Simulation summary

## lithium–calcium neutral-atom pair in isolation, most stable electronic state found, E = 0 for the dissociated atoms
scalar-relativistic CCSD(T) results
remark: not checked against measurements
potential energy of interaction with the atoms 0.7 Å apart: 80.58 eV
potential energy of interaction with the atoms 0.8 Å apart: 55.55 eV
potential energy of interaction with the atoms 0.9 Å apart: 38.22 eV
potential energy of interaction with the atoms 1 Å apart: 26.23 eV
potential energy of interaction with the atoms 1.1 Å apart: 18.19 eV
potential energy of interaction with the atoms 1.2 Å apart: 12.89 eV

## bare Si(100), with buckled dimers (p(2×2)), O atom (bonded to C) of intact adsorbed CO, coverage 0.85 per nm²
HSE06 ΔSCF on r²SCAN+rVV10 geometries results
remark: less sure, as electrons probably drifted into a level that the hole pulls down
O 1s core ionization energy (relative to the vacuum level of the surface with no adsorbate, calibrated using one experimental peak): 538.76 eV

## bare TiO2 anatase (101), ligand transfer O* + Hacac → O-H* + acac*, which hands acac to a top Ti atom (originally bonded to 5 O), surface area of 1.55 nm² per cell
HSE06-D3(BJ)//r²SCAN+rVV10 results
remark: not checked against measurements
adsorption energy before reaction (negative if bound): -1.34 eV
reaction energy relative to the separated reactants: -1.49 eV

## a (001) superlattice of anatase TiO2 and HfO2, 3 and 1 cation planes in turn, stress-free, space group C2, the ideal anatase cell's axes a ≤ b, single domain at 0 K and fixed strain
r²SCAN+rVV10 with PBEsol's Born charges and ε∞ results
remark: this method missed its lab check; functionals disagree on whether it's polar; the cell is polar, so this may be a frozen ferroelectric's response; its symmetry isn't settled
Tr(ε_static)/3: 50.4
cross-plane static dielectric constant κ: 22.4
static dielectric tensor component ε_aa: 64.4
ε_b(0): 64.4
c-axis static κ: 22.5

## Cl on O's site in amorphous In-Ga-Zn oxide (In:Ga:Zn = 2:1:2), at an O site originally bonded to Ga at 1.94 Å, Zn at 1.98 Å, Zn at 1.99 Å, In at 2.22 Å, Fermi level at the conduction band minimum, against ½Cl2 and ½O2
DD-PBE0 results
remark: a learned potential made the glass; not checked against measurements; one site in one model; includes a lasting rearrangement of the glass
energy required to form the defect in charge state -1: 3.44 eV

## wurtzite AlN containing 16.7 at.% indium relative to total cations, (0001) film, ε_xx = ε_yy = +3%, single SQS cell (Al40In8N48), single ferroelectric domain
LDA results
remark: the same calculation in r2SCAN+rVV10 missed its lab check
clamped-film piezoelectric coefficient d33,f along the film normal: 7.47 pm/V

## a-InGaO (In:Ga = 1:1), In atom (neighbours O at 2.03, 2.08, 2.09, 2.20 and 2.30 Å; nearest metal Ga at 3.22 Å; 5.12 Å from the defect) at an O vacancy (charge +1; the missing O was bonded to 3 Ga; nearest metals Ga at 1.8 Å, Ga at 2.0 Å, Ga at 2.5 Å, In at 3.4 Å and Ga at 3.9 Å)
HSE06 on r²SCAN geometries results
remark: a learned potential made the glass; it may ionize in a larger cell; this form is never the stable one in HSE06
spin-up minus spin-down s-electron count in the atomic PAW sphere: 0.009 electrons
p component of the local spin magnetization in the PAW sphere: 0.003 electrons
d spin density integrated over the atom's PAW sphere: 0.001 electrons

## zinc blende Si0.5Ge0.5 (F-43m), silicon vacancy adjacent to a boron dopant on a germanium site, ordered-alloy cell, N↑ − N↓ equivalent to 0 μB with defect charge +1 and 1 μB with defect charge 0
HSE06 results
remark: such energies were too low in their lab check
vertical luminescence energy for conduction-band electron capture, initial defect charge +1: 0.83 eV
optical ionization energy (vertical) for electron detrapping from charge 0: 1.09 eV
vertical valence-band-to-defect transition energy, initial charge +1: 0.26 eV

## reaction Ti(N(CH3)2)2(NH3)Cl* → Ti(N(CH3)2)2(NH2)Cl* + H* on N/Ti-terminated TiN(100)
optB88-vdW//rev-vdW-DF2 results
remark: this method puts whole depositions too far uphill
surface reaction energy ΔE, each adsorbate in its own cell: -0.74 eV

## non-crystalline In–Ga–Zn oxide with [In]:[Ga]:[Zn] = 1:1:2, In atom (bonded to 5 O; to 6 O without the defect; 2.47 Å from the defect) at interstitial H (charge +1; as a hydroxyl; nearest metals In at 2.5 Å, In at 2.6 Å, Zn at 2.7 Å, In at 2.8 Å and Zn at 2.8 Å)
LAK on r²SCAN geometries results
remark: such values missed their lab check, which had only other elements; a learned potential made the glass; the sign means little, as η is near 1
¹¹⁵In C_Q: -333 MHz

## CaCdGe (P-62m), r2SCAN-optimized geometry
r²SCAN + Boltzmann transport with a constant mean free path results
remark: not checked against measurements; its Fermi surface is small, so slight doping could change this greatly
orbital MR (B ⊥ I, Bλ = 100 T nm, three-axis average): 4.1 %
orbital MR (B ⊥ I, Bλ = 1000 T nm, three-axis average): 230 %
longitudinal orbital magnetoresistance Δρ/ρ at Bℓ = 100 T nm, averaged over three axes: 1.1 %
longitudinal orbital magnetoresistance Δρ/ρ at Bℓ = 1000 T nm, averaged over three axes: 16 %

## InP, indium vacancy, net spin moment: 1 μB for charge 0, 2 μB for charge -1, metastable defect configuration for charge 0
r2SCAN results
remark: the same atoms are lower as another defect; may be a broken-symmetry spin state; the spin is unsure
generalized coordinate change ΔQ, charge states 0/-1: 3.80 amu^½ Å
ΔR_max between charge states 0 and -1: 0.36 Å

## one Co atom adsorbed on 6% biaxially tensile-strained free-standing pristine graphene
RPBE on r²SCAN+rVV10 geometries results
remark: not checked against measurements
E_b for penetration through the sheet, from the landing site: 3.00 eV

## Σ17(530)[001] symmetric tilt grain boundary of fcc aluminum
RPBE results
remark: not checked against measurements
work of separation, W_sep: 1.41 J/m²

## CF2 adsorbed on amorphous HfO2 with 6.7 OH per nm², coverage 0.84 per nm², reacted: CHF2 (with H from the surface, on Hf and O)
r²SCAN+rVV10 results
remark: not checked against measurements; one small patch, and a learned potential made the glass; other products may be lower
adsorption energy of the reacted state relative to the gas-phase molecule (negative if exothermic): -3.08 eV

## CH3C(O)2CHC(CH3)O* dissociation to acac* and O* on Ru(10-15), acac: acetylacetonate
RPBE//rev-vdW-DF2 results
intrinsic activation energy of the surface step, from the adsorbed reactant: 0.20 eV